First-principles data

At the r2SCAN+D3(BJ)-ATM level, Li2ZrCl6 in R-3 shows a calculated band gap of 3.98 eV. According to HSE06, Be5S4Te in I-4m2 has a calculated band gap of 2.24 eV. According to r2SCAN0, LiLa2AuO2Te2 in P-4m2 has a calculated band gap of 2.90 eV. At the OFR2 level, CaAgLaGa in F-43m shows a calculated band gap of 0.00 eV.